DFT results

We ran PET-OMAD-S (machine-learned potential) on MgPb3SnS5 [R3m] and found that its bulk modulus is 58 GPa.
When Mo2AlC MAX phase [P63/mmc] is calculated with LDA, the volume is 12.7 Å³/atom.